Relaxed structures from a DFT study of the etch step (*Ge)GeCl3 + HCl(g) → *GeH + GeCl4(g) (HCl breaking the last Ge-Ge back bond; once the site has reacted with 2 Cl2) on Si0.5Ge0.5(100)-(2×1), with one Cl on each dimer atom

They can include metastable forms, forms that only their symmetry keeps from distorting, and reference structures, such as a clean host or a free molecule. Many lattices were held, and may come from another functional. Learned potentials proposed many of the starting structures, and made any amorphous part.

A slab (13 Cl, 28 Ge, 17 H and 28 Si atoms), relaxed in r2SCAN+rVV10 with the first 32 atoms held:
86
Lattice="11.0667 0 0 0 11.0667 0 0 0 30" pbc="T T F"
H 3.596 0.844 6.008
H 9.13 0.837 6.005
H 4.705 1.918 6.013
H 10.255 1.961 6.027
H 0.814 3.578 6.035
H 6.37 3.603 6.013
H 1.926 4.693 6.019
H 7.489 4.716 6.039
H 9.122 6.337 6.039
H 3.593 6.367 6
H 4.722 7.495 6.027
H 10.248 7.492 6.04
H 0.82 9.111 6.042
H 6.348 9.117 6.04
H 1.931 10.231 6.012
H 7.464 10.232 6.009
Ge 2.767 0 6.954
Ge 8.3 0 6.954
Si 0 2.767 6.954
Ge 5.533 2.767 6.954
Ge 2.767 5.533 6.954
Si 8.3 5.533 6.954
Si 0 8.3 6.954
Si 5.533 8.3 6.954
Si 1.383 1.383 8.337
Ge 6.917 1.383 8.337
Si 4.15 4.15 8.337
Ge 9.683 4.15 8.337
Si 1.383 6.917 8.337
Si 6.917 6.917 8.337
Ge 4.15 9.683 8.337
Ge 9.683 9.683 8.337
Si 5.55 0.003 9.716
Si 2.794 2.777 9.654
Si 0.046 5.526 9.687
Ge 5.534 5.516 9.732
Ge 2.74 8.283 9.736
Si 8.253 8.3 9.706
Ge 11.031 0.054 9.761
Ge 8.317 2.741 9.789
Si 1.457 4.153 11.003
Ge 9.627 6.853 11.031
Si 1.349 9.693 11.042
Ge 4.167 1.383 11.076
Si 6.894 4.106 11.105
Si 9.672 1.405 11.248
Ge 4.174 6.938 11.2
Ge 6.924 9.741 11.167
Si 2.727 11.029 12.343
Si 0.151 2.786 12.357
Si 8.194 5.477 12.422
Ge 10.988 8.338 12.383
Ge 5.596 2.756 12.586
Ge 2.745 5.493 12.569
Si 5.53 8.383 12.572
Ge 8.282 0.046 12.772
Si 1.405 1.319 13.725
Ge 9.908 4.284 13.668
Si 6.945 6.953 13.782
Si 4.01 9.722 13.809
Ge 1.299 6.978 13.864
Ge 4.181 4.119 14.008
Si 9.74 9.645 13.978
Ge 6.73 1.32 14.309
Si 0.477 10.669 15.043
Ge 3.129 2.213 15.132
Cl 9.707 2.559 15.083
Si 10.601 6.043 15.108
Ge 8.828 7.726 15.11
Ge 2.145 8.879 15.084
Si 4.716 0.341 15.223
Si 5.685 5.585 15.169
Cl 7.316 4.695 16.077
Cl 4.673 6.612 16.597
Ge 7.413 1.843 16.732
Cl 0.157 0.127 16.983
Cl 2.31 2.822 17.035
Cl 10.974 5.39 16.989
Cl 4.6 10.49 17.048
Cl 7.851 10.802 17.058
Cl 8.36 7.776 17.239
Cl 2.08 8.334 17.189
Cl 5.55 2.418 17.705
Cl 8.803 2.698 18.152
H 6.384 8.491 18.7
Cl 5.585 8.455 19.703

A slab (13 Cl, 28 Ge, 17 H and 28 Si atoms), relaxed in r2SCAN+rVV10 with the first 32 atoms held:
86
Lattice="11.0667 0 0 0 11.0667 0 0 0 30" pbc="T T F"
H 3.596 0.844 6.008
H 9.13 0.837 6.005
H 4.705 1.918 6.013
H 10.255 1.961 6.027
H 0.814 3.578 6.035
H 6.37 3.603 6.013
H 1.926 4.693 6.019
H 7.489 4.716 6.039
H 9.122 6.337 6.039
H 3.593 6.367 6
H 4.722 7.495 6.027
H 10.248 7.492 6.04
H 0.82 9.111 6.042
H 6.348 9.117 6.04
H 1.931 10.231 6.012
H 7.464 10.232 6.009
Ge 2.767 0 6.954
Ge 8.3 0 6.954
Si 0 2.767 6.954
Ge 5.533 2.767 6.954
Ge 2.767 5.533 6.954
Si 8.3 5.533 6.954
Si 0 8.3 6.954
Si 5.533 8.3 6.954
Si 1.383 1.383 8.337
Ge 6.917 1.383 8.337
Si 4.15 4.15 8.337
Ge 9.683 4.15 8.337
Si 1.383 6.917 8.337
Si 6.917 6.917 8.337
Ge 4.15 9.683 8.337
Ge 9.683 9.683 8.337
Si 5.551 0.002 9.714
Si 2.793 2.778 9.654
Si 0.046 5.527 9.687
Ge 5.534 5.517 9.733
Ge 2.739 8.283 9.737
Si 8.254 8.3 9.707
Ge 11.031 0.055 9.762
Ge 8.318 2.74 9.788
Si 1.456 4.154 11.004
Ge 9.628 6.853 11.033
Si 1.35 9.694 11.043
Ge 4.168 1.383 11.072
Si 6.895 4.104 11.102
Si 9.674 1.407 11.249
Ge 4.172 6.937 11.201
Ge 6.924 9.742 11.167
Si 2.731 11.031 12.342
Si 0.153 2.789 12.362
Si 8.194 5.473 12.421
Ge 10.988 8.341 12.385
Ge 5.596 2.754 12.58
Ge 2.744 5.491 12.574
Si 5.529 8.384 12.569
Ge 8.282 0.051 12.771
Si 1.412 1.322 13.727
Ge 9.908 4.288 13.677
Si 6.942 6.951 13.772
Si 4.016 9.729 13.81
Ge 1.294 6.976 13.868
Ge 4.182 4.11 14.006
Si 9.733 9.646 13.978
Ge 6.736 1.33 14.305
Si 0.476 10.671 15.035
Ge 3.135 2.206 15.144
Cl 9.721 2.561 15.097
Si 10.588 6.056 15.117
Ge 8.811 7.732 15.111
Ge 2.144 8.884 15.073
Si 4.735 0.335 15.235
Si 5.68 5.586 15.16
Cl 7.31 4.713 16.087
Cl 4.648 6.609 16.578
Ge 7.438 1.873 16.721
Cl 0.183 0.138 16.984
Cl 2.312 2.843 17.037
Cl 10.964 5.43 17.007
Cl 4.67 10.447 17.045
Cl 7.906 10.846 17.041
Cl 8.292 7.816 17.21
Cl 2.085 8.347 17.193
Cl 5.553 2.406 17.686
Cl 8.795 2.754 18.158
H 0.049 8.941 18.724
Cl 10.663 8.781 19.913

A slab (9 Cl, 27 Ge, 17 H and 28 Si atoms), relaxed in r2SCAN+rVV10 with the first 32 atoms held:
81
Lattice="11.0667 0 0 0 11.0667 0 0 0 30" pbc="T T F"
H 3.596 0.844 6.008
H 9.13 0.837 6.005
H 4.705 1.918 6.013
H 10.255 1.961 6.027
H 0.814 3.578 6.035
H 6.37 3.603 6.013
H 1.926 4.693 6.019
H 7.489 4.716 6.039
H 9.122 6.337 6.039
H 3.593 6.367 6
H 4.722 7.495 6.027
H 10.248 7.492 6.04
H 0.82 9.111 6.042
H 6.348 9.117 6.04
H 1.931 10.231 6.012
H 7.464 10.232 6.009
Ge 2.767 0 6.954
Ge 8.3 0 6.954
Si 0 2.767 6.954
Ge 5.533 2.767 6.954
Ge 2.767 5.533 6.954
Si 8.3 5.533 6.954
Si 0 8.3 6.954
Si 5.533 8.3 6.954
Si 1.383 1.383 8.337
Ge 6.917 1.383 8.337
Si 4.15 4.15 8.337
Ge 9.683 4.15 8.337
Si 1.383 6.917 8.337
Si 6.917 6.917 8.337
Ge 4.15 9.683 8.337
Ge 9.683 9.683 8.337
Si 2.742 2.8 9.647
Si 0.039 5.522 9.699
Ge 5.534 5.543 9.727
Ge 2.747 8.285 9.742
Si 8.267 8.264 9.71
Si 5.541 11.052 9.709
Ge 11.065 0.05 9.762
Ge 8.327 2.749 9.781
Ge 4.099 1.378 10.998
Si 6.919 4.15 11.071
Si 1.411 4.157 11.059
Ge 9.639 6.826 11.079
Si 1.387 9.702 11.07
Ge 6.904 9.667 11.138
Si 9.717 1.422 11.219
Ge 4.163 6.938 11.222
Ge 5.508 2.79 12.375
Ge 11.036 8.33 12.391
Si 2.757 11.049 12.396
Si 0.123 2.796 12.473
Si 8.225 5.425 12.502
Ge 8.305 0.009 12.588
Ge 2.718 5.514 12.601
Si 5.534 8.335 12.633
Si 1.429 1.333 13.807
Ge 6.766 1.383 13.872
Ge 4.193 4.104 13.942
Ge 9.909 4.268 13.887
Si 6.953 6.874 13.857
Si 9.732 9.665 13.882
Si 4.087 9.775 13.886
Ge 1.34 7.045 13.959
H 7.519 2.334 14.783
Si 4.997 0.45 15.13
Ge 3.253 2.186 15.133
Ge 8.795 7.819 15.101
Ge 2.185 9.009 15.139
Si 0.402 10.694 15.05
Si 5.644 5.501 15.229
Si 10.605 6.157 15.194
Cl 9.697 2.804 15.54
Cl 4.464 6.67 16.416
Cl 6.86 4.413 16.467
Cl 10.94 0.077 16.975
Cl 5.545 11.039 17.043
Cl 11.035 5.667 17.124
Cl 8.179 8.3 17.124
Cl 2.688 2.698 17.161
Cl 2.425 8.835 17.295
